First-principles data

## Hf5Cu3 (space group P4/mmm), neutral Cu vacancy (13-fold site), 32-atom cell
N12 results
density of states N(E) averaged over approximately EF ± 0.4 eV: 0.788 states/eV per atom

## ordered Hf0.25Zr0.75S0.25Te1.75 (space group P3m1, No. 156), Y incorporated on the Hf sublattice, 1/4 substitution
r2SCAN+D3(BJ)-ATM results
density of states N(E) averaged over approximately EF ± 0.4 eV: 0.196 states/eV per atom

## BaZnIn4 intermetallic (space group P21/m, No. 11), Sr incorporated on the Ba sublattice, 1/4 substitution
vdW-DF-cx results
density of states N(E) averaged over approximately EF ± 0.4 eV: 0.388 states/eV per atom

## V2Nb5CN6 (space group P3m1, No. 156)
LDA results
density of states N(E) averaged over approximately EF ± 0.4 eV: 0.323 states/eV per atom